First-principles data

Task: estimate the DFT-r2SCAN result for Lu$_{3}$In (space group Pm$\bar{3}$m, #221).
Answer: shear modulus 35 GPa and Young's modulus 88 GPa

Task: estimate the DFT-PBEsol result for cubic perovskite RbPdF$_{3}$ (remark: without LO-TO splitting).
Answer: highest zone-center phonon frequency 440 cm⁻¹

Q: What does DFT-r2SCAN give for Ag2MgFe2S5 (space group Cmc21)?
A: The largest atomic moment is 3.41 μB, the magnetisation is 0.00 T and the lead of parallel spins over the best other order is -477 meV per magnetic atom.

Task: estimate the r2SCAN+rVV10 result for RbLuSeBr$_{2}$ (space group Pnma, #62).
Answer: formation energy -1.93 eV per atom

Task: estimate the DFT-r2SCAN result for Rb2BeF4 (space group Pnma).
Answer: formation energy -3.31 eV per atom

Q: What does DFT-PBE give for AuIrF8 (space group P21)?
A: The largest atomic moment is 1.12 μB, the magnetisation is 0.00 T, the size of the spin polarisation at Fermi level is 0.0 % and the lead of parallel spins over the best other order is 0.0 meV per magnetic atom.

Q: What does DFT-PBE give for Rb$_{2}$LuCl$_{5}$ (space group C2, #5)?
A: The formation energy is -2.19 eV per atom.

Task: estimate the r2SCAN+U result for Ba$_{2}$NiIrO$_{6}$ (space group Fm$\bar{3}$m, #225).
Answer: magnetisation 0.00 T and lead of parallel spins over the best other order -2 meV per magnetic atom